Calculated properties

Crystal & Symmetry & Case & Functional & Remark & Result \\
\hline
Cd$_3$ZnO$_4$ & P-43m, No. 215 & conduction electrons & HSE06 + SOC & - & Seebeck coefficient at 600 K and a carrier concentration of 1e+18 cm⁻³ -363 μV/K; Seebeck coefficient at 600 K and a carrier concentration of 1e+19 cm⁻³ -179 μV/K; Seebeck coefficient at 600 K and a carrier concentration of 1e+20 cm⁻³ -58 μV/K \\
ZnInGaTe$_4$ & I-4, No. 82 & - & HSE06 + SOC & - & relaxation-time-normalized electrical conductivity of the undoped crystal parallel to the a axis at 900 K 0.00038 ×10¹⁸ per Ω m s; conductivity-to-relaxation-time ratio (undoped, c direction, 900 K) 0.00028 ×10¹⁸ per Ω m s \\
AuSiP & R3m, No. 160 & - & DFT (r2SCAN) & - & square root of the per-axis mean-square displacement (MSD) of Au at 298 K 0.132 Å; square root of the per-axis mean-square displacement (MSD) of Si at 298 K 0.084 Å; square root of the per-axis mean-square displacement (MSD) of P at 298 K 0.081 Å \\
Sr3Mo2N6 & Imm2 & - & DFT (r2SCAN) & - & vibrational free energy F$_{vib}$ at T = 50 K 63 meV per atom; vibrational free energy F$_{vib}$ at T = 100 K 61 meV per atom; vibrational free energy F$_{vib}$ at T = 200 K 49 meV per atom; vibrational free energy F$_{vib}$ at T = 298 K 29 meV per atom; vibrational free energy F$_{vib}$ at T = 600 K -68 meV per atom; vibrational free energy F$_{vib}$ at T = 1000 K -252 meV per atom \\
C$_2$H$_6$BaN$_8$O$_4$ & C2/c, No. 15 & hole carriers & HSE06 + SOC & The holes are so heavy that they may hop rather than move in bands, which the calculation assumes & Seebeck coefficient at 900 K and a carrier concentration of 1e+18 cm⁻³ 807 μV/K; Seebeck coefficient at 900 K and a carrier concentration of 1e+19 cm⁻³ 609 μV/K; Seebeck coefficient at 900 K and a carrier concentration of 1e+20 cm⁻³ 410 μV/K; Seebeck coefficient at 900 K and a carrier concentration of 1e+21 cm⁻³ 212 μV/K \\
Lu4Zr3O12 & P1 & electrons & r²SCAN + SOC & - & Seebeck coefficient at 300 K and a carrier concentration of 1e+18 cm⁻³ -689 μV/K; Seebeck coefficient at 300 K and a carrier concentration of 1e+19 cm⁻³ -491 μV/K; Seebeck coefficient at 300 K and a carrier concentration of 1e+20 cm⁻³ -297 μV/K; Seebeck coefficient at 300 K and a carrier concentration of 1e+21 cm⁻³ -120 μV/K \\
La$_2$O(CN$_2$)$_2$ & C2/c, No. 15 & - & DFT (r2SCAN) & - & high-frequency relative permittivity 4.33; ionic part of the relative permittivity 9.72; RI 2.08; optical birefringence 0.279; below-gap reflectance 0.123; electronic dipole polarizability 15.7 Å³ per formula unit \\
KNO3 & R3m & - & DFT (r2SCAN) & - & electron polaron coupling constant α 8.89; Frohlich coupling strength for holes 10.3; effective LO phonon energy ħω_LO 35 meV \\
Cu$_2$ZnSiTe$_2$S$_2$ & Fmm2, No. 42 & temp. 300 K & DFT (r2SCAN) & - & phonon frequency below which 50% of the heat is carried for a grain size of 100 nm 45 1/cm; phonon frequency below which 90% of the heat is carried for a grain size of 100 nm 79 1/cm \\
La$_2$ReO$_5$ & I4/m, No. 87 & - & DFT (r2SCAN) & without LO-TO splitting & top zone-centre optical mode 768 1/cm \\
KGeON & Pca2$_1$, No. 29 & - & DFT (r2SCAN) & signs depend on the cell's orientation & electronic term of the EO tensor element r$_{33}$ -0.93 pm/V; electronic term of the EO tensor element r$_{13}$ 0.37 pm/V; electronic term of the EO tensor element r$_{51}$ 0.35 pm/V; electronic term of the EO tensor element r$_{23}$ 0.26 pm/V; electronic term of the EO tensor element r$_{42}$ 0.22 pm/V \\
La6WO12 & R-3 & - & DFT (r2SCAN) & - & V/N 16.0 Å^3/atom \\